First-principles data

crystal & system & theory & work function [eV] \\
\hline
IrNi3B2 & (100)-oriented film, slab thickness ca. 11 Å, Miller indices {111} in the underlying cubic lattice, Rh substitution at the outermost Ir positions & EV93 & 4.27 \\